Simulation summary

DFT (r2SCAN) predicts that ScMoO₂ (No. 13) has a ρ of 5.40 g/cc, an energy relative to competing phases of 428 meV/atom, a cohesion energy of 6.21 eV/atom and a DOS at E_F of 0.26 per eV per atom.
DFT (r2SCAN) predicts that Ta2Zn4N (P3) has an enthalpy of formation of -0.40 eV/atom.
r²SCAN+rVV10 gives ordered CuGa₀.₅Al₁.₅PSe₂ (No. 5) a volume of 21.1 Å³/atom.
DFT (r2SCAN) predicts that Mg₂Ta₈V₃Be₃₆C₃₀ (No. 123) has a volume of 8.1 Å³/atom.
DFT (r2SCAN) gives HfNbMn2 (I4/mmm) an enthalpy of formation of -0.02 eV/atom.
DFT (r2SCAN) predicts that Sr₈Co₃Ga₄CrAs₄O₁₂ (No. 111) has an enthalpy of formation of -2.05 eV/atom.
r²SCAN+rVV10 gives GeAs2S5 (Pba2) a magnetic moment of 0.00 μ_B/atom.
r²SCAN+rVV10 predicts that GeSb₂S₄(0001) (No. 166) has an ionization potential of 5.74 eV.
r²SCAN+rVV10 predicts that V2OI2 (I4/mmm) has an enthalpy of formation of -1.25 eV/atom.
r²SCAN+rVV10 predicts that LaCo₂As₃ (No. 4) (remark: the magnetic order is undecided) has a largest atomic magnetic moment of 0.97 μB, a volume magnetization μ_0M of 0.07 T, an absolute value of the spin polarization at E_F of 14 % and an energy advantage of parallel spin alignment over the best alternative arrangement of 0.0 meV per magnetic atom.
r²SCAN+U predicts that GaF (gallium(I) fluoride) (No. 129) has an enthalpy of formation of -1.64 eV/atom.
r²SCAN+rVV10 gives BaNb₂Co₂As₄ (No. 74) a largest atomic magnetic moment of 1.31 μB, a volume magnetization μ_0M of 0.00 T, an absolute value of the spin polarization at E_F of 0.00 % and an energy advantage of parallel spin alignment over the best alternative arrangement of -5 meV per magnetic atom.